Calculated properties

[PBEsol] Sc2MoO6 (P42/mnm), (001) surface, 13.9 Å film: ionisation energy = 4.5 eV
[HSE06] Sn₂GeSi (Ama2), (010)-oriented surface, slab thickness 12.1 Å, H-passivated: ionisation energy = 4.6 eV
[optPBE-vdW] germanium disulfide (GeS₂) (Fdd2), (010)-oriented surface, 9.4 Å thin film: ionisation energy = 6.4 eV
[r2SCAN] Rb2AgRhCl6, (10-10) film, about 12 Å thick (on the ordered crystal's own axes): ionisation energy = 5.1 eV
[r2SCAN+rVV10] MgLu₂TiO₆ (P2₁/c), (010)-oriented surface, 5.5 Å thin film: ionisation energy = 6.1 eV
[HSE06] Ag₂CdGeSeTe₃ (Cm), (010)-oriented surface, 4.4 Å thin film: ionisation energy = 5.7 eV
[HISS] KScS₂ (R-3m), (11-20)-oriented surface, 5.7 Å thin film: ionisation energy = 5.2 eV
[HSE06] BaCaCdPAs (Cmc2₁), (100)-oriented surface, 4.4 Å thin film: ionisation energy = 2.9 eV
[optB88-vdW] PtSSe (Cm), 2D sheet, 1 ML (remark: doubtful): ionisation energy = 5.8 eV
[HSE06] MgCd₄S₅ (I-4m2), (100)-oriented surface, 8.2 Å thin film: ionisation energy = 6.7 eV
[r2SCAN] Cu₂ZnSiS₃Te (Cm), (010)-oriented surface, 3.8 Å thin film: ionisation energy = 5.7 eV
[HISS+SOC] Sc₄C₂SSe (P-6m2), (11-20)-oriented surface, 8.6 Å thin film (remark: doubtful: this k-mesh is coarse for a metal): ionisation energy = 4.8 eV